With r²SCAN+rVV10, we obtain for the band of the umbrella of CH3 bonded to three Mo (one mode per cell) at the reacting site after the step Pt(MeCp)Me3 → Pt(MeCp)Me2* + Me* on bare Mo(110) (1.1 nm² cell) (remark: not checked against measurements; other bonds also changed, which the equation doesn't show; the product may have lower forms) an IR band intensity per simulation cell (electric field along the surface normal) of 5.2 km/mol. With DD-PBE0, we obtain for an O vacancy in amorphous In-Ga-Zn oxide (In:Ga:Zn = 3:1:2) (mean over sites) (remark: a learned potential made the glass; not checked against measurements; leaves out sites that trap nothing, so probably too deep for the whole film; some of its traps are shallow in r2SCAN, and may ionise in a larger cell) a +2/0 defect level depth below the conduction band edge (positive = below EC), after any hop to a lower-energy site in each charge state of -0.17 eV. With ωB97M-V/C-PCM//B3LYP-D4, we obtain for the aqueous cleavage of the Si-C bond of SiF3-C6H5 (a cluster model of a low-k film, as made or after a plasma) by F⁻ (explicit solvation by 3 further H2O, 1 mol dm⁻³ etchant, by an associative mechanism) (remark: this method missed its lab check; the change with temperature is unreliable) a log10 of the Eyring rate constant per bond (s⁻¹) at 80 °C and 1 M etchant of -3.9. With r²SCAN on HSE06 geometries, we obtain for a Cr atom occupying a Ti lattice site (Cr_Ti) in tetragonal strontium titanate (I4/mcm) (charge 0, spin 1, about C1 symmetry, nucleus: O with 1 Cr at 1.81 Å, 1 Ti at 2.12 Å and 2 Sr at 2.63 to 2.67 Å, 1.81 Å from the atom with the most spin) (remark: some of the distortion may be the host's own) a spin-up minus spin-down electron count in the atom's Voronoi cell of -0.005 electrons. With harmonic transition-state theory on rev-vdW-DF2, we obtain for the splitting of surface-bound Si3H8 into adsorbed SiH3SiH2SiH2 and one hydrogen adatom on the silicon-terminated (112) face of tetragonal MoSi2 precovered with 14.5 fluorine atoms per square nanometer (A = 1.24 nm²) (remark: this method missed its lab check on clean surfaces' barriers; the surface itself rearranges; the layer rearranges into a lower form than its reference; the layer has a lower arrangement that the search missed; the barrier may be far too high, as the path may not begin at the reactant's lowest pose; counts from the reactant's rearranged layer; the top may be too high, as its layer is in a higher form than the reactant's; may include a further rebuilding of the surface) a log10 of the forward rate constant in s⁻¹ at 200 °C of -5.7, a log10 of the forward rate constant in s⁻¹ at 300 °C of -2.7 and a log10 of the forward rate constant in s⁻¹ at 400 °C of -0.5. Calculations on SF6 adsorbate on a fluorinated wurtzite-type ZnO(10-10) slab, 11.9 F atoms/nm² (molecularly adsorbed at 0.75 per nm²) with r²SCAN+rVV10 (remark: the surface is metastable, as it has a lower form) yield a Bader charge on the adsorbate (net, positive for electron loss) of -0.02 e and a vacuum level shift upon adsorption of -0.16 eV. Calculations on a Ga atom (bonded to 4 O; 3.46 Å from the defect) at an O vacancy with one H 2.9 Å away (charge -1; as H on metal; the missing O was bonded to 4 Ga; the metals nearest to the vacant site are Ga at 1.4 Å, Ga at 1.5 Å, Ga at 2.4 Å, Ga at 3.5 Å and Ga at 3.8 Å) in amorphous ternary oxide containing indium and gallium in a mole ratio of 1 to 5 with DFT (r2SCAN) (remark: such values missed their lab check; a learned potential made the glass; metals trap two of the electrons, and in HSE06 such forms are almost never as stable as charge +1) yield a NQCC C_Q for Ga-71 of 28.4 MHz and a quadrupole asymmetry parameter η of 0.76. Calculations on Al(C2H5)I adsorbed on the Al/Cu-terminated (101) surface of θ-CuAl2 with optB88-vdW//rev-vdW-DF2 (remark: the same calculation in rev-vdW-DF2 missed its lab check) yield an E_form using solid Al and CH4, HI and H2 gases as references of -0.90 eV.